| Compound | Symmetry | System | Method | Remark | Result |
|---|---|---|---|---|---|
| Ru5Rh7 | P2/m | neutral vacancy on the Ru sublattice (V_Ru) (next to 6 Rh and 6 Ru), 24-atom host supercell | PBEsol | - | density of electronic states g(E) within roughly 0.4 eV on either side of the Fermi level 1.150 states/eV per atom |
| Y6BS5 | C2/m | - | HSE06 | - | density of electronic states g(E) within roughly 0.4 eV on either side of the Fermi level 0.280 states/eV per atom |
| LaTiMnB2 | F222 | - | LDA | - | density of electronic states g(E) within roughly 0.4 eV on either side of the Fermi level 1.008 states/eV per atom; spin polarisation in the vicinity of the Fermi level -2.70 %; maximum spin magnetic moment on a single atom 0.847 μ_B |
| Ca2Ag | I4/mmm | Au replacing Ag (Au_Ag), substituted fraction x = 1/9 | HSE06 | - | density of electronic states g(E) within roughly 0.4 eV on either side of the Fermi level 0.694 states/eV per atom |
| Mg8PdAu2 | Immm | In replacing Mg (In_Mg) (next to 2 Au, 8 Mg and 2 Pd), substituted fraction x = 1/32 | r2SCAN | - | density of electronic states g(E) within roughly 0.4 eV on either side of the Fermi level 0.310 states/eV per atom |
| TiMoB4 | P6/mmm | O replacing B (O_B), substituted fraction x = 1/16 | r2SCAN | - | density of electronic states g(E) within roughly 0.4 eV on either side of the Fermi level 0.297 states/eV per atom |
| CaIrNi | C2/m | - | mBEEF | - | density of electronic states g(E) within roughly 0.4 eV on either side of the Fermi level 0.686 states/eV per atom |
| Zr2TaNbN4 | P3m1 | neutral B at an interstitial site (B_i), 32-atom host supercell | r2SCAN | - | density of electronic states g(E) within roughly 0.4 eV on either side of the Fermi level 0.290 states/eV per atom |
| Sr2IrCdIn | Cm | - | HSE12s | - | density of electronic states g(E) within roughly 0.4 eV on either side of the Fermi level 0.536 states/eV per atom; E_mix (ref. Sr2IrCd2 and Sr2IrIn2, both C2/m) 5.859 meV/atom |
| A15 Nb3Si | Pm-3n | Ta substituting for Nb, 1 in 24 | r2SCAN | - | density of electronic states g(E) within roughly 0.4 eV on either side of the Fermi level 1.017 states/eV per atom |
| Sc4Ru2NiGa | R-3m | Ti replacing Sc (Ti_Sc) (next to 3 Ga, 1 Ni, 4 Ru and 6 Sc), substituted fraction x = 1/16 | SOGGA11 | - | density of electronic states g(E) within roughly 0.4 eV on either side of the Fermi level 0.550 states/eV per atom |
| L12 FePd3 | - | Sb replacing Fe (Sb_Fe), doped with 11.1% antimony | AM05+SOC | - | density of electronic states g(E) within roughly 0.4 eV on either side of the Fermi level 1.062 states/eV per atom; net spin magnetization integrated over the cell 34.22 μ_B; maximum spin magnetic moment on a single atom 3.270 μ_B; magnitude of the largest atomic orbital magnetic moment 0.084 μ_B |
| In4Bi2SeS | F222 | - | HSE06 | - | density of electronic states g(E) within roughly 0.4 eV on either side of the Fermi level 0.266 states/eV per atom; E_mix (ref. In2BiSe and In2BiS, both I41/amd) 1.657 meV/atom |
| Y3Ag2Al7 | C2/m | Cd replacing Al (Cd_Al) (6-fold site), substituted fraction x = 1/21 | r2SCAN+SOC | - | density of electronic states g(E) within roughly 0.4 eV on either side of the Fermi level 0.365 states/eV per atom |
| monoclinic WP2 | - | Sc replacing W (Sc_W), doped with 16.7% scandium | MN15-L | doubtful: the average over energy may be far from the value at the Fermi level itself, and can even change the other way | density of electronic states g(E) within roughly 0.4 eV on either side of the Fermi level 0.278 states/eV per atom |
| TaW3S4Se4 | Pmm2 | - | rev-vdW-DF2 | - | density of electronic states g(E) within roughly 0.4 eV on either side of the Fermi level 0.313 states/eV per atom |